We ran PET-OMat-S (machine-learned potential) on CsGaSe3 (Cc, monoclinic) (under +1.5% shear between [100] and [010]) and found that its elastic strain energy is 0.048 meV/atom and its tangential stress is 0.047 GPa.
We ran DFT-r2SCAN on La2Co2CSi2 (C2/m, monoclinic) and found that its average distance from the Co site to the atoms in its nearest-neighbour shell is 1.777 Å.
We ran DFT-r2SCAN on In4NSb3 (I-42m, tetragonal) and found that its modulus of rigidity (Hill average) is 24.84 GPa, its VRH Young's modulus is 65.02 GPa, its elastic tensor component C11 is 80.36 GPa, its elastic tensor component C12 is 45.09 GPa, its elastic tensor component C13 is 45.63 GPa and its elastic tensor component C33 is 76.89 GPa.
We ran DFT (LDA) on MnFePtNi5 (Amm2, orthorhombic) (uniaxial strain ε = +3% along [100]) and found that its net magnetic moment μ is 1.18 Bohr magnetons per atom.
We ran PET-OMat-S (machine-learned potential) on Ta6PdGa (Pm-3, cubic) (remark: without LO-TO splitting) and found that its ω_max(Γ) is 231 1/cm.
When CuInSb (I4mm, tetragonal) is calculated with DFT-r2SCAN, the density of states within about 0.2 eV of the Fermi energy is 0.402 states/eV per atom.
When Sc8AsP5Se2 (Immm, orthorhombic) (at the lattice parameters of Sc8AsP5S2) is calculated with DFT-r2SCAN, the density of states within about 0.4 eV of the Fermi energy is 0.240 states/eV per atom.
We ran DFT-PBEsol on La4SbTe3 (Cmmm) and found that its atomic volume is 32.9 Å³ per atom.
We ran DFT (LDA) on Ca2MgPt4Ge3 (P-4m2, tetragonal) (-3% isotropic strain within the (110) plane) and found that its density of states within about 0.2 eV of the Fermi energy is 0.467 states/eV per atom.
We ran DFT-r2SCAN on Sc2Y2GaN5 (R-3m, rhombohedral) and found that its formation energy is -1.61 eV per atom.
We ran HSE06+BSE on Zn4P6N12S (I-43m, cubic) (uniaxial strain ε = -4.5% along [111]) and found that its n_BSE(589 nm) is 2.146.
We ran DFT-PBEsol on VNbCN (C2/m, monoclinic) and found that its atomic volume is 9.8 Å³ per atom.
We ran DFT (LDA) on Hf5AgIn4 (P4/mmm, tetragonal) and found that its density of states within about 0.2 eV of the Fermi energy is 0.629 states/eV per atom.
When Ru3Pt2Ni (C2/m, monoclinic) is calculated with DFT-PBEsol (remark: without LO-TO splitting), the ω_max(Γ) is 249 1/cm.
We ran DFT-HSE06 on CaPdBN (P4/nmm, tetragonal) (+1% isotropic strain within the (110) plane) (remark: doubtful) and found that its elastic strain energy is 2.079 meV/atom.
When NbMoCu2Al4 (C2, monoclinic) is calculated with BEEF-vdW, the atomic volume is 15.0 Å³ per atom.
When B6P3AsSb2 (P3m1, trigonal) is calculated with LMBJ, the hole eff. mass (directional harmonic avg.) is 0.314 m₀.
When WSnS2Se2 (P-6m2, hexagonal) is calculated with rev-vdW-DF2, the calculated VBM–CBM gap is 0.00 eV.
When Li2RaGeSe4 (I-42m, tetragonal) is calculated with DFT-HSE06, the a-axis lattice constant is 7.031 Å, the c lattice constant is 8.657 Å, the volumetric mass density is 4.878 g/cc, the mean distance to the closest neighbouring atom is 2.561 Å, the minimum first-shell coordination distance d_min of Ra is 3.363 Å and the maximum first-shell bond length around radium is 3.506 Å.
We ran TM on Ni2AgS4 (Fd-3m, cubic) (remark: doubtful: it includes the strain energy of another functional's geometry) and found that its formation energy is -0.25 eV per atom.
We ran WC on Sr2CoB2O6 (C2/m, monoclinic) and found that its net magnetic moment μ is 0.27 Bohr magnetons per atom.
We ran PET-OMAD-S (machine-learned potential) on Mg2CaBN3 (P6_3/mmc, hexagonal) and found that its lowest optical-branch frequency at the BZ center (negative for an imaginary mode) is 30.27 1/cm.
When Sr3Ag2Zn2Sb4 (P-3m1, trigonal) (under +2.25% shear between [1-100] and [0001]) is calculated with DFT-r2SCAN, the mean distance to the closest neighbouring atom is 2.918 Å, the minimum first-shell coordination distance d_min of Sr is 3.376 Å and the maximum first-shell bond length around strontium is 3.833 Å.
When Mg6Pd2AlGa (Pmm2) (+1% uniaxial strain along [010]) is calculated with HSE12s (remark: doubtful), the elastic strain energy is 0.436 meV/atom.